Computed values

alpha-NbO2 (I41/a, #88) / r²SCAN / magnetic moment per atom: 0.00 μ_B/atom
AlPtMg (P4/nmm, #129) / r²SCAN / E_f: -0.84 eV atom⁻¹
BeN3Br (C2/c, #15) / r2SCAN+rVV10 / E_f: -0.28 eV atom⁻¹
SrC4O4 (P4/m, #83) / r2SCAN+rVV10 / crystal density: 2.85 g/cm3 / signed distance to the hull of all other phases (positive above): 409 meV atom⁻¹ / cohesive energy Ec: 6.13 eV atom⁻¹
WTlKO4 (P212121, #19) / r2SCAN+rVV10 / crystal density: 6.35 g/cm3 / signed distance to the hull of all other phases (positive above): -6 meV atom⁻¹ / cohesive energy Ec: 5.38 eV atom⁻¹
CrLiF6 (R-3, #148) / r2SCAN+U (remark: the magnetic order is undecided) / maximum local magnetic moment: 0.87 μ_B / μ_0M_s: 0.13 T / min(E_non-FM) − EFM: 1 meV per magnetic atom
LiBI4 (I-4, #82) / r2SCAN+rVV10 / E_f: -0.48 eV atom⁻¹
BiKF4 (Pmmn, #59) / r²SCAN / frequency of the highest optical mode at q = 0 neglecting LO–TO splitting: 465 1/cm / dS/dΩ of the strongest Raman line within 120–400 cm⁻¹: 19.5 10⁻⁹ per cm and steradian / total Raman dS/dΩ (non-LO modes, 120–400 cm⁻¹): 102.7 10⁻⁹ per cm and steradian / Raman area ratio A_peak/A_total (strongest peak within 120–400 cm⁻¹ over full spectrum): 11 %
Mg2Li5N3 (R3m, #160) / r²SCAN / magnetic moment per atom: 0.00 μ_B/atom
ReMo (Pm-3m, #221) / linear response in PBEsol / λe-ph: 1.67
CaCuSi (P63/mmc) / r2SCAN, for the best-conducting or the mean polarisation / energy ħω_pl of the lowest plasma resonance (highest-conductivity or mean polarisation): 3.38 eV
V5Rb3O14 (P31m, #157) / r²SCAN / optical dielectric constant: 4.17
InMg2Li2 (R-3m, #166) / GGA-PBEsol / V/N: 20.0 A^3/atom
LiI3·2H2O (P1, #1) / r2SCAN+rVV10 / crystal density: 3.61 g/cm3 / signed distance to the hull of all other phases (positive above): 43 meV atom⁻¹ / cohesive energy Ec: 3.02 eV atom⁻¹
SnSc2Se4 (Pnma, #62) / HSE / calculated direct band gap: 1.75 eV
Nb2CH (P3m1, #156) / isotropic Eliashberg theory in PBEsol / isotropic Eliashberg Tc: 0.0 K
AlCr2Nb (P42/mmc, #131), wavelength: 633, thickness: 10 / GGA-PBEsol / average C_abs/V of a small sphere in water (λ = 700–1350 nm): 2.9 μm² per μm³ / imaginary part of the interband dielectric function averaged over 800–2500 nm: 62.9
WOSF (C2, #5) / HSE / calculated direct band gap: 1.55 eV
Pd2Lu7Te2 (Imm2, #44) / r2SCAN+rVV10 / crystal density: 10.21 g/cm3 / signed distance to the hull of all other phases (positive above): -9 meV atom⁻¹ / cohesive energy Ec: 5.07 eV atom⁻¹ / DOS(EF): 0.75 per eV per atom
SnCu (P6/mmm, #191) / GGA-PBE / magnetic moment per atom: 0.00 μ_B/atom
Bi2Pd2Ba (P4/nmm, #129) / r²SCAN / RMS Fermi velocity vF,rms: 4.93 10⁵ m/s / ratio of the second-smallest to the smallest plasma frequency: 2.6
ThRhIn (P-62m) / GGA-PBEsol / E_f: -0.76 eV atom⁻¹
BaCaC2O6 (R-3, #148) / r²SCAN / magnetic moment per atom: 0.00 μ_B/atom
Zn2Sr2I (R-3m, #166) / r2SCAN+rVV10 / magnetic moment per atom: 0.00 μ_B/atom